SnNpLiCl6 [P-31c, trigonal]; HSE06; calculated Eg 3.42 eV
ZrAg2Cs2Se2S2 [C2, monoclinic]; HSE06; calculated Eg 2.89 eV